Simulation summary

When N substituting for O (1-fold site) in BaH5O3Br (P4/nmm) (1 in 12) is calculated with rVV10 (remark: doubtful: the result may have an error that comes from the set-up or the analysis), the max. atomic spin moment m<sub>s</sub> is 0.142 Bohr magnetons. When diaboleite (H<sub>4</sub>Pb<sub>2</sub>CuO<sub>4</sub>Cl<sub>2</sub>) is calculated with PBEsol, the max. atomic spin moment m<sub>s</sub> is 0.603 Bohr magnetons. We ran optPBE-vdW on K2MnGeF6 (R-3) and found that its max. atomic spin moment m<sub>s</sub> is 4.518 Bohr magnetons. We ran BEEF-vdW on monoclinic Se<sub>36</sub>S<sub>17</sub>I (No. 5) and found that its max. atomic spin moment m<sub>s</sub> is 0.178 Bohr magnetons. We ran PBEsol on Se substituting for Cl in KO2Cl (Cmcm) (1 in 8) (remark: doubtful: the result may have an error that comes from the set-up or the analysis) and found that its max. atomic spin moment m<sub>s</sub> is 0.167 Bohr magnetons. We ran BEEF-vdW on monoclinic CuC<sub>4</sub>N<sub>2</sub>H<sub>4</sub>Cl<sub>2</sub> (No. 12) and found that its max. atomic spin moment m<sub>s</sub> is 0.524 Bohr magnetons. When a (010) thin film of Ba<sub>3</sub>Cu<sub>2</sub>O<sub>5</sub> (~8 Å thick, indexed on the ordered crystal's axes, outermost Ba replaced by Sr) is calculated with HSEsol, the max. atomic spin moment m<sub>s</sub> is 0.403 Bohr magnetons. When a (010) slab of orthorhombic IrIn<sub>2</sub>BiO<sub>8</sub> (No. 65) (film thickness 6.9 Å) is calculated with HSE06 (remark: not the ground state), the max. atomic spin moment m<sub>s</sub> is 0.971 Bohr magnetons. We ran HSE06 on germanium replacing oxygen (site 3 of 4) in orthorhombic NbVO<sub>5</sub> (No. 62) (1 out of 20) (remark: doubtful: differences from other cells or methods may come from unequal k-meshes, smearings or other settings) and found that its max. atomic spin moment m<sub>s</sub> is 1.514 Bohr magnetons. We ran HISS on hexagonal CoO (No. 186) (remark: not the ground state) and found that its max. atomic spin moment m<sub>s</sub> is 2.508 Bohr magnetons. Experiment gives CoO (rock salt, Fm-3m) an ordered moment of 3.7 μB (for Co). When S substituting for Br in RbAgH2Br4 (I222) (1 in 16) is calculated with PBEsol (remark: doubtful: the result may have an error that comes from the set-up or the analysis), the max. atomic spin moment m<sub>s</sub> is 0.180 Bohr magnetons. When phosphorus replacing oxygen in cubic AlNbO<sub>4</sub> (No. 216) (1 out of 16) is calculated with MS-PBEl (remark: doubtful: differences from other cells or methods may come from unequal k-meshes, smearings or other settings), the max. atomic spin moment m<sub>s</sub> is 0.348 Bohr magnetons.